{"formula": "bare Ru(0001)", "case": "S atom (in CH3O2S; bonded to 2 O and C, and to Ru of the surface) of reacted MeSO3H (split into CH3O2S (on Ru) and OH (on Ru)), coverage 0.99 per nm²", "xc": "r2SCAN+rVV10", "remark": "other products may be lower", "bond length S-O [Å]": 1.52, "bond length S-C [Å]": 1.78, "bond length S-Ru (to the surface) [Å]": 2.26, "height above the adsorbate-free surface's top heavy atom [Å]": 2.1}
{"formula": "single In adatom on a free-standing pristine GaS monolayer", "case": "as adsorbed, periodic sheet model with 64 atoms", "xc": "HSE06+rVV10 on r2SCAN+rVV10 geometries", "highest filled level relative to the vacuum (on the atom's side) [eV]": -3.71, "lowest empty level relative to the vacuum (on the atom's side) [eV]": -3.23}
{"formula": "gas-phase reaction BCl2(NEtMe) → BCl2(NHMe) + C2H4", "xc": "ωB97M(2)//PBE0-D3(BJ)", "remark": "not checked against measurements", "activation enthalpy at 298 K (one step) [kJ/mol]": 348.6}
{"formula": "hydroxylated (0001) surface of α-Al2O3 with a bridging OH density of 15.3 nm⁻²", "case": "Ga atom (bonded to 3 Cl, and to O of the surface) of intact adsorbed GaCl3, coverage 0.73 × 10¹⁴ cm⁻²", "xc": "r2SCAN ΔSCF on r2SCAN+rVV10 geometries", "remark": "its lab check passed, but had no case like this; its calibration, in a metal, may not carry over", "core-level Ga 2p3/2 binding energy (from the vacuum level of the adsorbate-free surface, calibrated to one measured line) [eV]": 1123.21}
{"formula": "amorphous mixed oxide of indium, gallium and zinc in the atomic proportions 3:1:1", "case": "O atom (bonded to 2 In and 2 Zn; 3.76 Å from the defect) at interstitial H (charge +1; as a hydroxyl; nearest metals Ga at 2.5 Å, Zn at 2.6 Å, In at 2.7 Å, In at 2.9 Å and In at 3.1 Å)", "xc": "r2SCAN meta-GGA", "remark": "such values missed their lab check; a learned potential made the glass", "quadrupole coupling C_Q of ¹⁷O [MHz]": -4.55, "field-gradient asymmetry η": 0.49}
{"formula": "the gas-phase reaction ZnCl(OH) → ZnCl + OH", "xc": "ωB97M(2)//PBE0-D3(BJ)", "remark": "not checked against measurements", "bond dissociation enthalpy at 298 K [kJ/mol]": 409.9}
{"formula": "wurtzite AlN", "sg": "P63mc", "case": "B on Al's site next to interstitial H, charge +1, Cs symmetry, local vibrational mode: the 3rd highest of 3", "xc": "r2SCAN meta-GGA", "share of the mode's kinetic energy (on the defect's B)": 0.54, "share of the mode's kinetic energy (on an N 1.53 Å from the defect's B, the highest in share of 3 such)": 0.11, "share of the mode's kinetic energy (on an N 1.53 Å from the defect's B, the 2nd highest in share of 3 such)": 0.07, "share of the mode's kinetic energy (on the defect's H)": 0.05, "share of the mode's kinetic energy (on an N 1.53 Å from the defect's B, the 3rd highest in share of 3 such)": 0.04, "angle of the motion from the c axis (for the defect's B) [degrees]": 51}
{"formula": "monoclinic Ga2O3", "case": "Ni_Ga, octahedral Ga site, charge -1, 2 unpaired electrons, no free-carrier scattering, 1e20 defects/cm³", "xc": "HSE06 (partly with r2SCAN force constants) + T-matrix and Boltzmann transport", "remark": "the same calculation in r2SCAN missed its lab check on dopants that give free carriers; the defect's scattering is probably a little low; leaves out scattering by the defect's spin or reorientation", "mean phonon-defect scattering rate (1.5 THz) [ns⁻¹]": 0.19, "mean phonon-defect scattering rate (2 THz) [ns⁻¹]": 0.76, "mean phonon-defect scattering rate (3 THz) [ns⁻¹]": 3.3, "mean phonon-defect scattering rate (4 THz) [ns⁻¹]": 17, "mean phonon-defect scattering rate (6 THz) [ns⁻¹]": 27}